First-principles data

compound & system & functional & nearest-neighbour H–Ir spacing (minimum) [Å] & average Bader charge of the H solute atoms [e] & mean Voronoi volume of the hydrogen solutes [Å^3] \\
\hline
H at the asymmetric 52.2° grain boundary (3 -4 0)/(2 -11 10) (Σ75) in fcc Ir & lowest-energy structure located, 3.61 solutes per nm² & r2SCAN meta-GGA & 1.77 & -0.09 & 10.9 \\